Simulation summary

With r2SCAN+rVV10, we obtain for C6H8Be2F6N4 [No. 15] a mean Bader charge (Be) of 1.78 e, a mean Bader charge (C) of 0.35 e, a mean Bader charge (N) of -0.85 e, a mean Bader charge (H) of 0.39 e and a mean Bader charge (F) of -0.88 e.
Calculations on Ba3Mg7Zn2 [R-3m] with DFT-r2SCAN yield an interband ε2 (3 eV) of 8.2 and an interband ε2 (5 eV) of 1.9.
With r2SCAN+rVV10 shifted to the HSE06 gap, we obtain for C10H12ClNO3S [P-1] an onset of direct absorption at 1 per μm of 4.84 eV, a calculated onset above band gap of 0.04 eV, an onset of direct absorption at 10 per μm of 4.86 eV, a direct absorption at 589 nm of 0.00 per μm and an efficiency of an ideal solar cell 0.5 μm thick by direct absorption of 0.0 %.
With DFT-r2SCAN, we obtain for Ba2Mn2OSe2F2 [I4/mmm] a largest spin moment within a sphere of 4.02 μB and a best other order less best altermagnet of -0.3 meV per magnetic atom.